an O vacancy holding one H in amorphous InGaZnO4, Fermi level at the conduction band minimum, against ½O2 and ½H2 | HSE06 (remark: a learned potential made the glass; not checked against measurements; some of its traps are shallow in r2SCAN, and may ionise in a larger cell) | σ(E_f) over sites, q = -1: 0.46 eV
aqueous H2O2/H3O⁺ oxidation of the Si-Ge bond in the SiGe model cluster SiH2(GeH3)-GeH3, 3 more explicit waters, c(etchant) = 1 mol/L, etchant preassembled, oxidation in one step | PBE0-D3(BJ)/SMD//B3LYP-D4 (remark: this method missed its lab check; the change with temperature is unreliable; ωB97M-V's barriers for Ge and SiGe are far above those from measured etch rates) | log10 of the Eyring rate constant per bond (s⁻¹) at 80 °C and 1 M preassociated etchant: -6.5